According to r2SCAN, titanium carbide (Ti<sub>6</sub>C<sub>5</sub>) (space group No. 12) has a Ti 3d partial density of states at the Fermi level per eV per Ti atom of 0.42 and a C 2p partial density of states at the Fermi level per eV per C atom of 0.069.

According to r2SCAN, MgIrPdAl intermetallic (space group No. 216) has an Ir 5d partial density of states at the Fermi level per eV per Ir atom of 0.43, a Pd 4d partial density of states at the Fermi level per eV per Pd atom of 0.29 and an Al 3p partial density of states at the Fermi level per eV per Al atom of 0.28.